DFT results

We ran OFR2 on the neutral H(i) defect in HfSnS2Te2 (space group P-3m1) (24-atom cell, chemical potentials of the pure elements) (remark: doubtful: it includes the strain energy of another functional's geometry) and found that its formation energy is 0.54 eV.
We ran PET-OMat-S (machine-learned potential) on Y2Pd4Sn (space group R-3m) and found that its elastic stiffness constant C44 is 27.24 GPa, its polycrystalline Poisson's ratio ν (Hill average) is 0.374, its longitudinal sound velocity vl (polycrystalline) is 3.854 km s⁻¹, its transverse sound velocity vt of the polycrystalline aggregate is 1.726 km s⁻¹ and its elastic Debye temperature θD is 212.3 K.
We ran DFT-HSE06 on a sheet of MnPt3O8 (space group R-3m) (number of layers: 2) (remark: not the ground state) and found that its maximum spin magnetic moment on a single atom is 2.924 μB.
We ran r²SCAN+SOC on Y4Lu4C3N (space group C2/m) (remark: doubtful: it includes the strain energy of another functional's geometry) and found that its E_form is -0.71 eV/atom.
When a sheet of WMoVSe6 is calculated with DFT-HSE06, the calculated largest spacing between adjacent energy levels near the Fermi level is 0.777 eV, the calculated gap between the highest occupied and lowest unoccupied levels is 0.777 eV and the maximum spin magnetic moment on a single atom is 1.240 μB.
When the neutral V(La) defect in MgLa2Au3Ga4 (space group P-4m2) (30-atom supercell) is calculated with HISS, the DOS near EF (about ±0.4 eV) is 0.404 states/eV per atom.
When Zr4NiGe (space group I422) is calculated with MS1, the DOS near EF (about ±0.2 eV) is 1.141 states/eV per atom.
When a neutral Sr vacancy in SrSnO3 (space group P21/m) (30-atom cell) is calculated with DFT-HSE06, the calculated largest spacing between adjacent energy levels near the Fermi level is 1.971 eV, the calculated gap between the highest occupied and lowest unoccupied levels is 0.932 eV, the net spin magnetic moment per cell is 2 μB and the maximum spin magnetic moment on a single atom is 0.742 μB. When undoped SrSnO3 (Pnma) is measured, the band gap is 3.93 eV.
When the (11-20) surface of RuAgCu2 (space group P3m1) (5.3 Å film) is calculated with DFT-HSE06, the calculated VBM–CBM gap is 0.00 eV.
We ran HISS on the (0 1 0) surface of Mg2CdO3 (space group Cc) (t_film = 10.1 Å) and found that its calculated smallest valence-to-conduction band gap at the same k-point is 4.158 eV.
When a (100) film of ZrIn3 (≈11 Å thick, In → Pb substitution at the outermost In sites) is calculated with DFT-PBEsol, the nearest-neighbor distance averaged over all atoms is 3.028 angstrom, the geometric thickness (center to center of the outermost atoms) is 9.085 angstrom and the first-neighbor distance from a substitutional site to the film's host atoms is 3.114 angstrom.
We ran DFT-PBEsol on the (010) surface of Ti3VC2N2 (space group C2/m) (6.0 Å film) and found that its surface energy σ is 3.12 J m-2.